| formula | space group | case | functional | result |
|---|---|---|---|---|
| auricupride (AuCu3) | - | - | HSE06 | electronic DOS in a window of about ±0.2 eV centered on the Fermi energy 0.222 states/eV per atom |
| corundum-type Mg4Ta2O9 | - | (11-20) biaxial strain, ε = +3% | PBEsol | computed Eg^dir 4.221 eV |
| tetragonal Ag1 B1 Ga1 Li1 O4 | I-4 | - | SevenNet-l3i5 (machine-learned potential) | cell volume per atom 10.5 A^3/atom |
| hexagonal Ca1 Cu3 Si2 | P6/mmm | - | r2SCAN | cell volume per atom 15.0 A^3/atom |
| Zr3Ga3Al2 | Pmmm | +1.5% biaxial strain in the (100) plane | PET-OMat-S (machine-learned potential) | cell volume per atom 18.8 A^3/atom |
| trigonal Ge1 Mn2 Rh3 | P-3m1 | at p = 6 GPa | r2SCAN | cell volume per atom 13.4 A^3/atom |
| U2Fe2Sn | P4/mbm | - | r2SCAN | electronic DOS in a window of about ±0.2 eV centered on the Fermi energy 0.604 states/eV per atom |
| monoclinic Ge1 Pd1 Y2 | P2_1/m | - | OFR2 | computed VBM–CBM gap 0.00 eV |